Simulation summary

Q: What does the Bethe-Salpeter equation (on r²SCAN's bands) give for orthorhombic LiH<sub>2</sub>PO<sub>4</sub> (Pna2<sub>1</sub>)?
A: The BSE binding energy of the lowest singlet exciton is 1.315 eV, the singlet–triplet energy gap ΔE<sub>ST</sub> is 260.9 meV, the polarization-maximized oscillator strength of the lowest bright excitonic transition is 0.35 per nm³, the total oscillator strength of the first bright excitonic transition is 0.12 per nm³, the splitting between the lowest singlet and the first non-dark singlet is 0.000 meV and the first bright exciton energy above S<sub>1</sub> is 348 meV.

Task: estimate the Boltzmann equation in the hybrid HSE06 result for rhombohedral ScAlCO (R-3m) (temperature: 300, grain: 1).
Answer: average κ<sub>L</sub> at 300 K (HSE06, BTE) 19.66 W/m·K, κ<sub>L</sub> along the lowest-κ direction at 300 K (HSE06, BTE) 17.55 W/m·K, κ<sub>L</sub> anisotropy (max/min) at 300 K from the HSE06 phonon BTE 1.18, average fractional linewidth Γ/ω at T = 300 K from the HSE06 phonon BTE 1.23 %, relative weight of the Wigner coherence term in κ<sub>lat</sub> at 300 K (BTE with the HSE06 hybrid functional) 1.43 % and mean LTC in 1 nm grains at 300 K from Boltzmann transport calculations with the HSE06 hybrid functional 1.66 W/m·K

Q: What does r²SCAN, from the optical spectrum give for MnIr2 (I4/mmm)?
A: The Drude plasma frequency is 5.15 eV.

Task: estimate the r²SCAN, with independent particles result for orthorhombic Nd<sub>3</sub>Pd<sub>6</sub>Sb<sub>5</sub> (Pmmn).
Answer: thin-film extinction coefficient (k) at λ = 365 nm 2.23 and n<sub>film</sub>(365 nm) 2.36

Q: What does r²SCAN give for tetragonal YCu<sub>4</sub>Al<sub>2</sub> (I4/mmm)?
A: The volume is 15 Å³ per atom.

Task: estimate the r²SCAN+rVV10 result for cubic GeF<sub>4</sub> (I-43m).
Answer: magnetic moment per atom 0.0 μB/atom

Task: estimate the r²SCAN+rVV10 result for cubic ordered Mg<sub>0.75</sub>Zn<sub>0.25</sub>Te (P-43m).
Answer: calculated direct band gap 2.42 eV

Q: What does r²SCAN give for monoclinic Ba<sub>2</sub>Cu<sub>2</sub>O<sub>3</sub> (C2/m)?
A: The enthalpy of formation is -1.8 eV per atom.

Task: estimate the r²SCAN, from the optical spectrum result for tetragonal Ba<sub>6</sub>Sb<sub>3</sub>O<sub>2</sub> (I4/mmm).
Answer: Drude plasma frequency 1.56 eV

Task: estimate the r²SCAN result for rhombohedral LuNbC<sub>2</sub> (R-3m).
Answer: bulk elastic modulus 222 GPa

Task: estimate the a fit to the RPA's screening (on r²SCAN's bands) result for trigonal GaSnO<sub>3</sub> (P-31m).
Answer: screening wavenumber 1.29 Å⁻¹

Q: What does r²SCAN give for Re2N (P63/mmc)?
A: The enthalpy of formation is -0.1 eV per atom.
Measurements on Re2N (phase not stated) find a formation enthalpy of 1 kcal/mol (298 K).